Simulation summary

[LAK] Pt₂Al₃ in P3̄m1: density of states within about 0.2 eV of the Fermi level = 0.162 states/eV per atom